Experimentally, BN (hexagonal, P63/mmc) at ambient pressure has a band gap of 6.0 eV (direct). r2SCAN+rVV10 predicts that h-BN (P63/mmc) (at 4.5 GPa) has a calculated bandgap of 3.68 eV.

PBE+D3 gives trigonal In4TeSe2S (No. 156) a calculated bandgap of 0.32 eV.

PBEsol gives BaCaGa4O8 (Imm2) (+1% biaxial strain in the (001) plane) a calculated bandgap of 3.12 eV.

PBE gives orthorhombic Ta2Zr (No. 69) a calculated bandgap of 0.00 eV.

PBE predicts that cubic Mg2Zr (No. 227) has a calculated bandgap of 0.00 eV.

RPBE gives trigonal Ni2CoSi6 (No. 164) a calculated bandgap of 0.00 eV.

r2SCAN gives tetragonal NbBi2NaO6 (No. 99) a calculated bandgap of 1.78 eV.

r2SCAN gives hexagonal ScTe (No. 194) ([11-20] axis strained uniaxially by +3%) a calculated bandgap of 0.00 eV.

In the lab, BeS (F-43m) shows a band gap of 5.5 eV. GW (G0W0@PBE) predicts that tetragonal BeS (No. 136) has a calculated bandgap of 4.82 eV.

r2SCAN gives orthorhombic Tl6SiGeF14 (No. 65) (at a pressure of 4.5 GPa) a calculated bandgap of 3.79 eV.

Experimentally, FeCo (phase not stated) has a band gap of 0 eV (metallic, no gap). WC gives monoclinic FeCo (No. 12) a calculated bandgap of 0.00 eV.

LDA gives trigonal Al2Ti4CN (No. 164) (at a pressure of 7.5 GPa) a calculated bandgap of 0.00 eV.

PBE0@PBE predicts that rhombohedral Ge2SiN4 (No. 160) has a calculated bandgap of 3.76 eV.

LDA predicts that a 2D sheet of NbSSe (biaxial in-plane strain ε = +3%) has a calculated bandgap of 0.00 eV.

Experimentally, unstrained TiO2 (tetragonal) has a band gap of 3.1 eV. HSE06 predicts that trigonal TiO2 (No. 154) ([1-100] axis strained uniaxially by -0.8%) has a calculated bandgap of 5.04 eV.

HSEsol predicts that trigonal Sc2Ge2Te5 (No. 164) has a calculated bandgap of 1.01 eV.